B2GP-PLYP-D3(BJ)//ωB97X-D3(BJ) gives the gas-phase dissociative electron attachment e⁻ + Mg(OH)(OMe) → Mg(OH)⁻ + OCH3 (remark: not checked against measurements) a 0 K thermochemical limit for the reaction of 3.00 eV. HSE06-D3//r²SCAN+rVV10 predicts that octafluorocyclobutane adsorbed on bare α-Al2O3(0001) (coverage 0.73 per nm², intact) (remark: not checked against measurements) has a ΔE_ads (negative means binding) of -0.55 eV. HSE06 ΔSCF on r²SCAN+rVV10 geometries gives an O atom (in Cl2MoO2; bonded to Mo) of reacted MoO2Cl2 (turned into Cl3MoO2 (with Cl from the slab, on Si)) on silicon (100) surface in the 2×1 reconstruction with one chlorine atom bonded to each dimer atom (coverage 0.85 per nm²) (remark: not checked against measurements; other products may be lower; less sure, as electrons probably drifted into a level that the hole pulls down) an O 1s core-level shift (CLS) from the line of O bound to Mo in gas-phase MoO₂Cl₂ of -1.41 eV. HSE06 + Boltzmann transport with a constant mean free path predicts that LuNiP (P63/mmc) (r2SCAN structure) (remark: the same calculation in r2SCAN missed its lab check) has an ordinary Hall coefficient for B ∥ a and ωcτ ≪ 1 at 295 K (RH < 0 for electrons) of -2.73 ×10⁻¹⁰ m³/C, a normal Hall coefficient at 295 K in a weak magnetic field parallel to c (negative for n-type conduction) of 8.98 ×10⁻¹⁰ m³/C and a direction-averaged ordinary low-field Hall coefficient RH at 295 K (negative for electrons) of 1.18 ×10⁻¹⁰ m³/C. HSE06 gives a Cu atom occupying a Ti lattice site in anatase titanium(IV) oxide (charge +1, spin 2, about Cs symmetry, nucleus: Ti with 6 O at 1.84 to 2.28 Å, 3.32 Å from the atom with the most spin) (remark: hardly checked against measurements for such a metal; a lower, rearranged state exists) a ⁴⁷Ti hyperfine matrix eigenvalue with the smallest absolute value of 1.61 MHz, a ⁴⁷Ti hyperfine matrix eigenvalue with the second-largest absolute value of 1.74 MHz, a ⁴⁷Ti hyperfine matrix eigenvalue with the largest absolute value of 1.88 MHz and a core-polarization contribution to the ⁴⁷Ti isotropic hyperfine coupling of -0.47 MHz. ωB97M-V//PBE0-D3(BJ) in PySCF gives the gas-phase reaction GeCl4 + NH3 → GeCl3(NH2) + HCl (remark: not checked against measurements) a reaction enthalpy at 298 K of 36.5 kJ mol⁻¹. transition-state theory on r²SCAN+rVV10 predicts that the reaction N-H* + MoO2Cl2 → N-MoO2Cl* + HCl on AlN(0001), with NH2 on three in four of the top Al atoms and NH3 on the rest (1.00 nm² cell, gas at 10 Pa) (remark: this method missed its lab check on sticking probabilities; a higher saddle may lie on the way; a lower path may exist; other bonds change too; the adsorbed by-product has given its proton to another atom; the polar slab has an unscreened field; the saddle may be that of another motion) has a decadic logarithm of the reverse reaction rate constant, k in s⁻¹, at 250 °C of 3.1. r²SCAN on r²SCAN+rVV10 geometries predicts that a C atom (bonded to H, 2 C and Pt; one of 3 alike) of intact adsorbed Pt(MeCp)Me3 on Ir(111)-(2×2) with 0.25 ML of O in fcc sites (coverage 0.98 per nm²) has a ground-state Bader charge of C of 0.00 e, a Bader charge of C with the core hole (hole charge included) of -1.22 e, a change in adsorbate Bader electron population from the ground state to the core-hole state (overestimates electron transfer) of 0.61 and an initial-state C 1s CLS range over like atoms (max − min) of 0.19 eV. ωB97M-V/SMD//B3LYP-D4 predicts that NH₃-mediated Ga–O bond hydrolysis in Ga(OH)₂(H₂O)–OGa(OH)₂(H₂O) (Ga₂O₃ cluster model) in water (3 further explicit waters, etchant at 1 mol/L, hydrolysis) (remark: this method missed its lab check; the metal has fewer neighbors than in many solids, so may react far more easily than its film; the metal may hold too few waters; ωB97M-V's barriers on metals are below measured ones; forms with a further bridge, which can be much lower, were left out) has an electronic part (gas phase) of the Gibbs activation barrier at 25 °C of 31.1 kJ mol⁻¹, a solvation contribution to the Gibbs free energy of activation (implicit solvent, 25 °C) of -1.7 kJ mol⁻¹, a zero-point energy contribution to the Gibbs free energy of activation at 25 °C of -0.7 kJ mol⁻¹, a thermal enthalpy term ΔH‡_therm of the Gibbs energy of activation at 25 °C of -3.3 kJ mol⁻¹ and an entropy correction (-TΔS) to the Gibbs activation energy at 25 °C of 6.4 kJ mol⁻¹. r²SCAN+rVV10 gives a freestanding HfO₂ membrane with (111) faces and 5 cation layers, derived from the centrosymmetric Pbcn polymorph (indexed on a 4.9 × 5.7 × 5.2 Å cell, with 2 × (O replaced by NH) on each face per 48 Å² cell) (remark: not checked against measurements; it may have no barrier to the lower form; only metastable) a mean bond length of N bound to 4 cations (inside the film) of 2.16 Å and a mean Bader charge of N bound to 4 cations (inside the film) of -1.74 e. r²SCAN predicts that the asymmetric 61.9° grain boundary (1 -5 5)/(-7 -1 1) (Σ17) in fcc Ag (remark: not checked against measurements) has a grain boundary energy of 0.37 J/m². r²SCAN+rVV10 gives a single Ru adatom on the Cu(100) surface whose outermost layer is one-quarter Pt (remark: not checked against measurements; the adatom is metastable, as it's lower once it enters or rearranges the surface; the added element's arrangement is assumed) an Ed (hopping, easiest direction) of 0.772 eV. DD-r²SCAN predicts that the complex formed by a Ge atom occupying a Ga lattice site and the H interstitial in monoclinic gallium sesquioxide (in its lowest form at each charge) (remark: the pair may not be bound; not checked against measurements) has a (+2/0) transition level above the valence band of 4.51 eV, a ∂(ε(+2/0) − E_VBM)/∂P of 5 meV/GPa and a pressure dependence of the (+2/0) level depth below EC, d(EC − ET)/dP of 40 meV/GPa. r²SCAN gives P at the Rh(111)/TiN(111) coincidence interface with Ti-terminated TiN (substituting on the most compressed Rh site, one solute atom per 1.00 nm², matched at 16:13 surface cells, rotated by 13.9°, TiN strained by -0.4% and -0.4%) (remark: not checked against measurements; an idealized interface, with no sites tried inside the TiN) an E_seg vs. substitutional solute in bulk Rh (E_seg < 0: segregation favored) of -0.16 eV. r²SCAN+rVV10 predicts that a freestanding (100)-oriented tetragonal ZrO₂ (P42/nmc) thin film with a thickness of 8 cation layers (indexed on a 3.6 × 3.6 × 5.2 Å cell, with 1 × (3 O replaced by 2 N) on each face per 37 Å² cell) (remark: not checked against measurements; it may have no barrier to the lower form; only metastable) has a surface stress fxx (x along the 5.20 Å cell edge, tensile > 0) of -2.26 N/m, a surface stress f⊥ (perpendicular to the 5.20 Å cell edge, positive for tension) of 3.99 N/m and a magnitude of the surface stress fxy (x along the 5.20 Å cell edge) of 0.06 N/m. r²SCAN+rVV10//rev-vdW-DF2 predicts that the reaction Ru(Me-amd)* → Ru(CH3NC(CH3)NCH2)* + H* on Ru(10-15) (Me-amd: N,N'-dimethylacetamidinate) (remark: the same calculation in rev-vdW-DF2 missed its lab check) has a reaction barrier measured from the adsorbed reactant of 0.61 eV.